| crystal | system | functional | remark | result |
|---|---|---|---|---|
| O-vacancy defect near the SiO2–4H-SiC(1-100) interface | d = 3.2 Å from interface 2 into a-SiO2, local coordination 2 × Si | HISS | one site in one model; one charge is only metastable; the same calculation in HSE06 missed its lab check | +1/0 trap level above the valence band edge of 4H-SiC -0.06 eV |
| (100) TB in β-Ga2O3 | - | HSE06 | not checked against measurements | GB energy 0.014 J m⁻² |
| (H2)_i in amorphous In–Ga–Zn–O (In:Ga:Zn = 5:1:6) | averaged over sites bordering voids | DD-PBE0 + transition-state theory with r²SCAN prefactors | a learned potential made the glass; not checked against measurements | decimal logarithm of the per-second rate of the lowest-barrier step from H2 to a metal-bonded H plus a hydroxyl group at 100 °C, charge 0 7.4; decimal logarithm of the per-second rate of the lowest-barrier step from H2 to a metal-bonded H plus a hydroxyl group at 250 °C, charge 0 8.7; decimal logarithm of the per-second rate of the lowest-barrier step from H2 to a metal-bonded H plus a hydroxyl group at 400 °C, charge 0 9.5 |
| amorphous InGaZnO4 of low density (5.24 g/cm³) | O atom (bonded to 2 Ga and 1 Zn; 3.46 Å from the defect) at an O vacancy (charge 0; the missing O was bonded to 2 In, 1 Ga and 1 Zn; nearest metals Ga at 1.6 Å, Zn at 1.7 Å, In at 2.5 Å, In at 3.2 Å and Ga at 3.8 Å) | r2SCAN | not checked against measurements; a learned potential made the glass; with the core hole its sign may differ | initial-state contribution to the O 1s binding energy shift from the average over O atoms in the defect-free film -0.09 eV; ΔEB(O 1s, initial state) with respect to the same site in the defect-free cell -0.26 eV |
| amorphous Ta2O5 surface with an OH density of 4.7 nm⁻² | reaction O-H* + MoCl5 → O-MoCl4* + HCl at a full inhibitor layer of (dimethylamino)trimethylsilane (bound by SiMe3(NMe2) + H* → SiC3H9* + C2H7N; 3.9 per nm²), less one molecule per cell,, 1.27 nm² slab cell, gas phase at 10 Pa | transition-state theory on HSE06-D3(BJ)//r²SCAN+rVV10 | not checked against measurements; from a constrained structure, not a true saddle; one patch of a glass that a learned potential made; the slab has a lower form; the true top may be higher; with estimated vibrations | activation energy of the reaction from the adsorbed state, from the local Arrhenius slope at 400 °C 1.46 eV; log10[k(400 °C)/s⁻¹] for the adsorbed precursor state reacting 1.5; base-10 logarithm of the reactive sticking coefficient, 400 °C -11.1 |
| an O vacancy near the interface of monoclinic HfO2(001) on amorphous SiO2 | 2.2 Å into the amorphous SiO2 from interface 1, total charge 0, reaction: among the atoms of Si-Si + HF, a step that breaks Hf-F, O-Si, Si-F, Si-O and Si-H and forms Si-H and Si-F | HISS | one path at one site in one model; a more direct path may be much lower; not checked against measurements | ETS relative to neutral site + HF(g) -1.28 eV |
| single ruthenium adatom on Ta(110) whose surface layer is a quarter Zr | - | PBEsol | the same calculation in r2SCAN+rVV10 missed its lab check on metal adatoms; the added element's arrangement is assumed | energy of adsorption from the free atom (negative for stable adsorption) -7.912 eV |
| fragmentation of gaseous CHF2Br⁺ to CHFBr⁺ and a neutral F atom | - | ωB97M-V//ωB97X-D3(BJ) | not checked against measurements | dissociation energy (T = 0 K) 2.41 eV |